Computed values

LDA on r2SCAN+rVV10 geometries predicts that a short-circuited Ru(0001)/Hf0.5Zr0.5O2(111)/Ru(0001) capacitor with a polar Pca2_1 film (thickness 6 cation planes, ordered alloy, hcp Ru electrodes strained onto the film, abrupt single-domain, P with respect to cubic fluorite, top interface with its first electrode layer replaced by Ta, P directed toward the top) (remark: not checked against measurements; the film became distorted at an interface) has a ΔSBH_n (top interface, relative to unmodified) of -0.72 eV.
PBEsol on r2SCAN+rVV10 geometries gives a short-circuited TiN(111)/Hf0.5Zr0.5O2(001)/TiN(111) capacitor with a polar Pca2_1 film and Ti-terminated electrodes (film 8 cation planes thick, ordered alloy, rock-salt TiN strained in-plane to the film, abrupt one-domain model, polarization measured against cubic fluorite, W-for-metal substitution in the electrode's first plane at the top interface, polarization toward the top interface) (remark: not checked against measurements; the reference film became distorted at an interface) a ΔSBH_n (top interface, relative to unmodified) of 1.06 eV.